First-principles data

Crystal; Space group; Case; Functional; Result
tetragonal FeMn2S3; P4/nmm; double counting: following, bands: pbesol, kelvin: 600; PBEsol+DMFT at 600 K; share of the density of states projected onto magnetic ions at the poorer gap edge in dynamical mean-field theory (0 if there is no gap or a wide band sets it) 0.00 %
TcMn6Os; Amm2; double counting: fixed, kelvin: 600; PBEsol+DMFT at 600 K with a fixed double counting, paramagnetic; "paramagnetic DMFT band gap 0.0 eV; largest long-time local moment (z component, paramagnetic DMFT) 3.00 Bohr magnetons; maximum DMFT instantaneous local moment √⟨m_z²⟩ 3.36 Bohr magnetons"